First-principles data

Calculations on the point defect N_C^{0} (site 1 of 2) in K3ReC4N4O2 in P-1 (supercell of 28 atoms) with HSE06 (remark: doubtful: the result may have an error that comes from the set-up or the analysis) yield a largest spin moment on one atom of 0.145 μB.
Calculations on MgCoNi2N in P2/m with PBEsol+DMFT yield a largest lasting moment of a d shell in the paramagnet of 0.845 μB and a largest instantaneous moment of a d shell of 1.528 μB.
Calculations on PtTa2S4Se2 in C2/m with rVV10 (remark: without LO-TO splitting) yield a highest zone-center phonon of 353 cm⁻¹.
With EAM (force field), we obtain for the MgPtNiAl (110) surface in F-43m (t_film = 4.3 Å) a surface energy of 0.73 J/m².
With HSE06, we obtain for the (010) surface of SrLa7 in Immm (11.4 Å film) a density of states within about 0.2 eV of the Fermi level of 0.970 states/eV per atom.
Calculations on the point defect Mo_Rh^{0} in Zr2MoRh in Fm-3m (supercell of 32 atoms) with r²SCAN-L (remark: doubtful) yield a density of states within about 0.4 eV of the Fermi level of 0.897 states/eV per atom.
With r2SCAN, we obtain for the point defect V_Ba^{0} in LiBa2PtO6 in Fm-3m (40 atoms per supercell, pure elements as reference) a formation energy of 9.94 eV.
Calculations on a two-dimensional crystal of TiS2 in P63mc (5-layer-thick film) with HSE06+D3 (remark: doubtful) yield an electron affinity of 5.75 eV.
With r2SCAN, we obtain for the point defect V_Ca^{0} in Ca2MgAu in P4/mmm (32 atoms per supercell, pure elements as reference) a formation energy of 1.50 eV.
Calculations on the Ti4CuGa5 (110) surface in P4/m (t_film = 8.8 Å) with PBEsol yield a density of states within about 0.2 eV of the Fermi level of 0.951 states/eV per atom.
With r2SCAN, we obtain for the point defect As_Ge in GeSi11 in R3 (site fraction 1/4) a computed widest gap near the Fermi level of 0.498 eV and a computed gap between filled and empty levels of 0.000 eV.
With MACE-MPA-0 (machine-learned potential), we obtain for the (100) surface of CoCu4Al5 in C2/m (15.0 Å film) a surface energy of 1.53 J/m².
With HISS, we obtain for the BaLaNO (100) surface in Pca21 (t_film = 3.7 Å) an ionization energy of 2.52 eV.
With HSE06+D3(BJ), we obtain for a neutral Se vacancy (site 3 of 4) in Hf3PtS4Se4 in Cm (24-atom cell) a computed widest gap near the Fermi level of 0.243 eV and a computed gap between filled and empty levels of 0.243 eV.
Calculations on the point defect V_As^{0} (site 1 of 3) in In2Al3As3Sb2 in Imm2 (supercell of 50 atoms) with AM05 yield a computed gap between filled and empty levels of 0.000 eV.
With PET-MAD-S 1.6 (machine-learned potential), we obtain for CdZn4Se4Te in R3m (remark: without LO-TO splitting) a highest zone-center phonon of 233 cm⁻¹.
With HISS+SOC, we obtain for Hf2ZrTiSe8 in P2/m a computed band gap of 0.85 eV.
With HSE06, we obtain for the double perovskite Ca2NiWO6 (010) surface (t_film = 11.0 Å) an electron affinity of 3.06 eV.
With r²SCAN+SOC, we obtain for the point defect Zr_Hf (site 1 of 2) in CaHf3N4 in P63/mmc (5.56% Zr doping) a density of states within about 0.4 eV of the Fermi level of 0.227 states/eV per atom.
With r2SCAN, we obtain for TiCoAl5 in P4/mmm a lattice constant a of 4.025 Å, a lattice constant c of 6.494 Å, a density of 3.815 g/cm³, a mean distance to the nearest neighbour of 2.511 Å and a mean distance from Ti to its 12 nearest neighbours of 2.816 Å.
Calculations on BaSr2Lu4O9 in R32 with r2SCAN yield a volume of 15.7 Å³ per atom.
Calculations on Hf2MnCo3 in R-3m with PBEsol yield a density of states within about 0.4 eV of the Fermi level of 1.121 states/eV per atom, a spin polarisation near the Fermi level of 1.85 % and a largest spin moment on one atom of 1.854 μB.
Calculations on the point defect Mo_Ge in CuAl2-type FeGe2 (site fraction 1/16) with SevenNet-0 (machine-learned potential) yield a substitution energy of -0.83 eV.
With PBEsol, we obtain for the Ru2CoAl3 (11-20) surface in P-3m1 (t_film = 10.4 Å) a density of states within about 0.2 eV of the Fermi level of 0.849 states/eV per atom, a spin polarisation near the Fermi level of -28.34 % and a largest spin moment on one atom of 0.734 μB.